formula & space group & functional & remark & formation energy [eV/atom] \\
\hline
Mo3WS8 & Imm2, no. 44 & r2SCAN-L & doubtful: it includes the strain energy of another functional's geometry & -0.97 \\
Ni6Cu2Sn4BiSb & P1, no. 1 & r²SCAN & - & -0.04 \\
CuCNSe & P63mc & PBEsol & - & 0.29 \\
indium niobate & C2/c, no. 15 & SevenNet-0+D3(BJ) (machine-learned potential) & - & -2.19 \\